## W self-diffusion along the Σ19 (116)[1-10] symmetric tilt grain boundary in bcc W
PBEsol results
remark: the same calculation in r2SCAN missed its lab check; may depend on the cell's width
activation energy for W self-interstitial migration along [331̄]: 2.93 eV